Computed values

Within r²SCAN, CdRuGd$_2$ (space group P4/mmm) is found to have a shear modulus G of 23 GPa and a Young's modulus of elasticity of 62 GPa.